Computed values

4H-SnS2 (P63mc), interstitial H by r2SCAN+rVV10, against HSE06's band edges -> H_i acceptor level above the VBM 2.14 eV
LaTlTe₂ (R3̄m), point defect Hᵢ by a hydrogen-like model (on r2SCAN+rVV10's band mass) -> H_i acceptor level above the VBM 0.01 eV, deepest defect transition level, from the nearer of the VBM and CBM 0.01 eV
beta-Cd₃TeO₆, point defect Hᵢ by r2SCAN, against HSE06's band edges -> H_i acceptor level above the VBM 2.44 eV
NbTa₂Cl₇ (I4/mmm), point defect Hᵢ by a hydrogen-like model (on r2SCAN+rVV10's band mass) -> H_i acceptor level above the VBM 0.20 eV, deepest defect transition level, from the nearer of the VBM and CBM 0.20 eV
CaB₂C₂ (I4/mcm), point defect Hᵢ by r2SCAN, against HSE06's band edges -> H_i acceptor level above the VBM 1.00 eV